Calculated properties

gas-phase reaction [InMe2(NEtMe)]2 → 2 InMe2(NEtMe)
functional: ωB97M-V//PBE0-D3(BJ)
remark: not checked against measurements
298 K dissociation enthalpy: 210.2 kJ mol⁻¹
Gibbs free energy of reaction at 298 K and 1 bar: 140 kJ mol⁻¹
Gibbs free energy of reaction at 500 K and 1 bar: 94 kJ mol⁻¹
Gibbs free energy of reaction at 700 K and 1 bar: 50 kJ mol⁻¹

acetylacetone (enol) adsorbed on GaN(0001), with OH on three in four of the top Ga atoms and H2O on the rest, molecularly adsorbed at 0.95 per nm²
functional: r2SCAN+rVV10
remark: the slab has an unscreened polarization field; the surface is metastable, as it has a lower form
surface deformation energy: 0.06 eV
deformation energy of the adsorbate: 0.01 eV
interaction energy between the distorted adsorbate and distorted surface: -0.78 eV
dispersion component of the adsorption energy from the nonlocal correlation functional: -0.36 eV

a single Al adatom at a close-packed step of Cu(100)
functional: RPBE
remark: the same calculation in r2SCAN+rVV10 missed its lab check on barriers
hopping activation energy on the upper side of the step, on the terrace: 0.492 eV
E$_a$ for hopping along the step foot: 0.314 eV
energy barrier for an adatom at the upper step edge to hop down to the lower terrace: 0.669 eV
Ehrlich–Schwoebel barrier for hopping (step-descent saddle energy minus terrace saddle energy): 0.231 eV
interlayer diffusion barrier by the exchange (push-out) mechanism, from the upper step edge: 0.293 eV
Ehrlich–Schwoebel barrier for exchange (step-descent saddle energy minus terrace saddle energy): -0.145 eV

SiFBr$_2$ + F⁻ channel of DEA to gaseous SiF$_2$Br$_2$
functional: ωB97M-V//ωB97X-D3(BJ)
remark: not checked against measurements
thermochemical threshold E$_{th}$(0 K): 3.30 eV

polar orthorhombic Hf$_{0.5}$Zr$_{0.5}$O$_2$ (space group 29) with cation-site Y at 6.25% and compensating O vacancies on 1.56% of the O sublattice, (001) film, equibiaxial strain +2%, one SQS realization, cell contents Hf$_{15}$Zr$_{15}$Y$_2$O$_{63}$
functional: r2SCAN+rVV10
average dynamical charge of Y, Born (transverse): 3.95 e
average dynamical charge of Hf, Born (transverse): 5.21 e
average dynamical charge of Zr, Born (transverse): 5.28 e
average dynamical charge of O, Born (transverse): -2.62 e

AlN (wurtzite), Zn content 8.33% and Zr content 8.33% of cation sites, (0001) film, equibiaxial strain +1%, one SQS realization, cell contents Al$_{40}$Zn$_4$Zr$_4$N$_{48}$
functional: r2SCAN+rVV10
cell volume per cation: 22.01 Å^3
axial ratio: 1.557
average internal structural parameter u: 0.3886
average in-plane normal stress, (σ$_1$ + σ$_2$)/2, tension positive: 4.0 GPa

HfCp2Cl2 adsorbed on amorphous HfO2 with 6.7 OH per nm², molecularly adsorbed at 0.84 per nm²
functional: RPBE-D3//r2SCAN+rVV10
remark: not checked against measurements; one small patch, and a learned potential made the glass
adsorption energy, negative when adsorption is favourable: -1.39 eV

α-cristobalite SiO$_2$(101) surface with 4.9 single silanol groups per nm², C atom (in a molecule with no bond to the surface; bonded to 3 H and N; one of 3 alike) of intact adsorbed NMe3, at a coverage of 0.61/nm²
functional: r2SCAN on r2SCAN+rVV10 geometries
ground-state Bader charge of C: 0.44 e
Q$_{Bader}$ of C (final state, incl. core-hole charge): -0.77 e
number of electrons gained by the adsorbate on core-hole formation from Bader analysis, which overestimates the charge transfer: 0.06
full span of initial-state C 1s XPS shifts within the set of like atoms (highest − lowest): 0.23 eV

amorphous TiO2, one Ar atom, at one cell's bottleneck, centred 1.37 Å from the nearest atom of the undisturbed glass, closest contact Ar to O 2.49 Å, at the transition state
functional: r2SCAN+rVV10
remark: a learned potential made the glass; bonds of the glass change; what the saddle joins is unconfirmed; the barrier is only a lower bound for its path; a lower path may be missing; the top is approximate, as no saddle converged
highest harmonic frequency from the guest-only partial Hessian: 260 1/cm
2nd highest harmonic normal-mode frequency of the gas species with the glass network fixed: 170 1/cm

bare TiN(100), MoCl5 adsorbed on a full inhibitor layer of butanal (bound by butanal → C4H7O* + ½ H2; 5.6 per nm²), less one molecule per cell,, 1.78 nm² cell
functional: optB88-vdW//r2SCAN+rVV10
remark: not checked against measurements; its electronic state is in doubt; the adsorbed precursor is ionized, so this holds only at about one per cell
molecular E$_{ads}$, negative for exothermic adsorption: -1.67 eV

interfacial Ag in the Mo(110)/Ti-TiN(111) coincidence interface (Ti-terminated TiN), one solute per 0.98 nm² of interface, lattice-matched at 14:13 surface cells with a 0.8° twist, mismatch strain of 0.2% and -2.7% taken up by TiN
functional: r2SCAN meta-GGA
remark: not checked against measurements; an idealized interface, with no sites tried inside the TiN
energy change on moving the solute from a substitutional site in bulk Mo to the most stable segregation site: -0.69 eV

reaction Rh(acac)(cod)(g) + 11/2 N2H4(g) → Rh(s) + 11 HCN(g) + 2 CO(g) + 15 H2(g), acac: acetylacetonate, cod: 1,5-cyclooctadiene
functional: ωB97M-V with measured sublimation enthalpies
remark: this method missed its lab check
enthalpy change of the reaction at 298 K: 11.50 eV

amorphous indium zinc oxide with an atomic In:Zn ratio of 1:1, O atom (bonded to 1 In and 2 Zn; 3.84 Å from the defect) at interstitial H (charge -1; as a hydroxyl; nearest metals Zn at 2.5 Å, Zn at 2.6 Å, Zn at 2.7 Å, In at 2.8 Å and Zn at 3.0 Å)
functional: r2SCAN meta-GGA
remark: not checked against measurements; a learned potential made the glass; it may ionize in a larger cell; metals trap two of the electrons, and in HSE06 such forms are almost never as stable as charge +1; includes a lasting rearrangement of the glass; without the cell's charged background, about 0.2 eV higher per unit of positive charge; with the core hole its sign may differ
O 1s binding energy shift in the initial-state approximation, relative to the O mean in the pristine film: -0.67 eV
initial-state O 1s core-level binding energy shift relative to the same atom in the defect-free structure: -0.14 eV

rocksalt-structured GaN with 8.33% of its cation sites taken by Zn and 8.33% by Hf, 0 GPa, Ga$_{40}$Zn$_4$Hf$_4$N$_{48}$ quasirandom supercell, single configuration
functional: DFT (PBEsol)
remark: not checked against measurements
a lattice parameter: 4.266 angstrom

am-InGaZnO$_4$, H atom (neighbours Ga at 1.60 Å (which has 3 O), Zn at 1.85 Å (4 O), Zn at 2.20 Å (2 O); nearest O at 2.67 and 2.68 Å) at an O vacancy holding one H (charge -1; as H on metal; the missing O was bonded to 1 Ga and 2 Zn; nearest metals Zn at 1.9 Å, Ga at 2.0 Å, Zn at 2.1 Å, Ga at 2.6 Å and Zn at 2.9 Å)
functional: LAK on r2SCAN geometries
remark: such values missed their lab check, which had only other elements; a learned potential made the glass; metals trap two of the electrons, and in HSE06 such forms are almost never as stable as charge +1; includes a lasting rearrangement of the glass
quadrupolar coupling C_Q(²H): 0.075 MHz
quadrupolar asymmetry parameter η$_Q$: 0.28

am-Ga$_2$O$_3$, Ga atom (bonded to 4 O; 3.79 Å from the defect) at interstitial H (charge -1; as a hydroxyl; nearest metals Ga at 2.3 Å, Ga at 2.5 Å, Ga at 2.6 Å, Ga at 2.9 Å and Ga at 3.2 Å)
functional: r2SCAN meta-GGA
remark: not checked against measurements; a learned potential made the glass; metals trap two of the electrons, and in HSE06 such forms are almost never as stable as charge +1; includes a lasting rearrangement of the glass; without the cell's charged background, about 0.2 eV higher per unit of positive charge; with the core hole its sign may differ
Ga 1s binding energy shift in the initial-state approximation, relative to the Ga mean in the pristine film: 0.15 eV
initial-state Ga 1s core-level binding energy shift relative to the same atom in the defect-free structure: -0.11 eV